MS-PBEl run on L10 PtMn, +3% (100) biaxial strain (remark: doubtful: the run may have ended in a false, metastable or unconverged electronic or spin state) finished: DOS within ~0.4 eV of EF = 0.434 states/eV per atom
PBEsol run on NaRuO3 (space group R-3c) (remark: not the ground state) finished: DOS within ~0.4 eV of EF = 0.701 states/eV per atom, spin polarization around the Fermi energy = 9.58 %